First-principles data

rev-vdW-DF2 predicts that the Al$_{\mathrm{Ge}}$ defect in orthorhombic GeSe (dopant: Al, 6.25%) has a lattice parameter along the a axis of 11.28 Å, a lattice constant b of 3.901 Å, a c-axis length of 4.247 Å, an average distance from the dopant site to its 3 nearest neighbors of 2.457 Å and an atomic volume change ΔΩ/Ω$_0$ of -0.978 %. DFT (r2SCAN) predicts that zinc-blende AlP (F-43m) has a lattice parameter along the a axis of 5.472 Å, a calculated density of 2.349 g cm⁻³, a ⟨d$_{NN}$⟩ of 2.370 Å and a mean Al–neighbor distance (4 nearest neighbors) of 2.370 Å. In experiments on AlP (F-43m), a = 5.451 Å (sphalerite, 298 K) and the density is 2.4 g/cm³ (cubic, 300 K). DFT (r2SCAN) gives Sn substituting for Nb in InNbO4 (P2/c) (1 in 4) a lattice parameter along the a axis of 4.860 Å, a lattice constant b of 5.828 Å, a c-axis length of 5.207 Å, an average distance from the dopant site to its 6 nearest neighbors of 2.068 Å and an atomic volume change ΔΩ/Ω$_0$ of 1.333 %. DFT (r2SCAN) gives the P$_{\mathrm{Sb}}$ defect (site 2 of 2) in As1 Ga2 Sb1 (R3m, no. 160) (substitution level 1/8) a lattice parameter along the a axis of 4.146 Å, a c-axis length of 40.62 Å, an average distance from the dopant site to its 4 nearest neighbors of 2.407 Å and an atomic volume change ΔΩ/Ω$_0$ of -2.287 %. DFT-PBEsol predicts that Nb1 O8 V3 (Cmmm, no. 65) has a lattice parameter along the a axis of 6.492 Å, a lattice constant b of 6.524 Å and a c-axis length of 5.773 Å. DFT-PBE gives Mg1 S1 Se1 Zn1 (Cm, no. 8) a lattice parameter along the a axis of 6.981 Å, a lattice constant b of 4.030 Å, a c-axis length of 7.039 Å, a calculated density of 3.567 g cm⁻³, a ⟨d$_{NN}$⟩ of 2.451 Å and a mean Zn–neighbor distance (4 nearest neighbors) of 2.444 Å. DFT-PBEsol gives the Al$_{\mathrm{Zn}}$ defect in Cd1 Mg4 O6 Zn1 (P$\bar{3}$m1, no. 164) (substitution level 1/4) a lattice parameter along the a axis of 3.037 Å, a c-axis length of 15.09 Å, an average distance from the dopant site to its 6 nearest neighbors of 1.987 Å and an atomic volume change ΔΩ/Ω$_0$ of 0.363 %. DFT-PBEsol predicts that the As$_{\mathrm{Ge}}$ defect (next to 2 Pb and 2 Si) in Ge3 Pb1 Si2 (Imm2, no. 44) (dopant: As, 6.67%) has a lattice parameter along the a axis of 4.058 Å, a lattice constant b of 12.24 Å, a c-axis length of 5.838 Å, an average distance from the dopant site to its 4 nearest neighbors of 2.581 Å and an atomic volume change ΔΩ/Ω$_0$ of 0.318 %. DFT-PBE gives Ni3 Pd2 Pt1 Si3 (Amm2, no. 38) a lattice parameter along the a axis of 3.508 Å, a lattice constant b of 10.63 Å, a c-axis length of 6.188 Å, a calculated density of 9.616 g cm⁻³, a ⟨d$_{NN}$⟩ of 2.374 Å and a min. internuclear distance of 2.325 Å. rVV10 gives the Ga$_{\mathrm{Sn}}$ defect in Pb1 Se1 Sn1 Te1 (R3m, no. 160) (substitution level 1/7) a lattice parameter along the a axis of 4.474 Å, a c-axis length of 22.02 Å, an average distance from the dopant site to its 6 nearest neighbors of 3.141 Å and an atomic volume change ΔΩ/Ω$_0$ of -2.547 %. DFT-PBE gives the W$_{\mathrm{Ta}}$ defect in C3 Hf1 Ta2 (P$\bar{3}$m1, no. 164) (substitution level 1/8) a lattice parameter along the a axis of 3.199 Å, a c-axis length of 7.815 Å, an average distance from the dopant site to its 6 nearest neighbors of 2.235 Å and an atomic volume change ΔΩ/Ω$_0$ of -0.613 %. r2SCAN+D3(BJ) predicts that the P$_{\mathrm{Se}}$ defect in S1 Se1 Sn1 (P2$_1$/m, no. 11) (substitution level 1/8) has a lattice parameter along the a axis of 5.957 Å, a lattice constant b of 3.761 Å, a c-axis length of 6.508 Å, an average distance from the dopant site to its 3 nearest neighbors of 2.592 Å and an atomic volume change ΔΩ/Ω$_0$ of -1.679 %.